Calculated properties

* layered hexagonal AlN (0001) surface, film 6.3 angstroms in thickness: HSE06@PBE E_vac − E_VBM 6.3 eV [experiment: AlN (P63mc): ionisation energy = 9.5 eV (air-exposed epitaxial film, unchanged after sputter and anneal, synchrotron ARUPS)]
* rock-salt CdO (001) surface, film 7.0 angstroms in thickness: DFT (LDA) work function Φ 5.1 eV
* MnFeTe2 (10-10) surface [P-3m1, trigonal], film 14.1 angstroms in thickness: DFT (LDA) magnetization M 1.1 Bohr magnetons per atom
* NbWMo2S8 [P1, triclinic], neutral Nb antisite on the Mo site (Nb_Mo) (site 1 of 2), cell size N_atoms = 24: GFN1-xTB (tight binding) density of states N(E) averaged over approximately EF ± 0.4 eV 0.417 states/eV per atom
* MnBiSbTe4 [R3m, rhombohedral], ultrathin sheet, 2 monolayers: PBE+D3(BJ) conduction band minimum below the vacuum level 4.1 eV
* TiNbSi4 [Pmma], (100) surface, 7.1 Å film: DFT-PBEsol nearest-neighbor distance averaged over all atoms 2.463 angstrom, separation of the film's two opposite outermost atomic planes 5.655 angstrom, smallest interatomic separation 2.361 angstrom
* PdNiSi2 [Pmn21, orthorhombic], Ag substituting for Pd (Ag_Pd), site fraction 1/8: DFT-PBEsol density of states N(E) averaged over approximately EF ± 0.4 eV 0.298 states/eV per atom
* beta-Y2Si2O7 [C2/m, monoclinic]: DFT-PBEsol (remark: doubtful: it includes the strain energy of another functional's geometry) enthalpy of formation -3.3 eV atom⁻¹
* ε-Cu3Sn [Pmmn]: DFT (LDA) density of states N(E) averaged over approximately EF ± 0.2 eV 0.265 states/eV per atom
* Bi2Sb2STeSe4 [Pm, monoclinic]: PET-OMAD-S+D3(BJ) (machine-learned potential) enthalpy of formation -0.3 eV atom⁻¹
* GaAl2As3 [Imm2]: DFT (r2SCAN) calculated direct band gap 1.724 eV
* BAs [P63/mmc, hexagonal], ultrathin sheet, 4 monolayers: rev-vdW-DF2 nearest-neighbor distance averaged over all atoms 1.958 angstrom, mean interlayer d-spacing 3.699 angstrom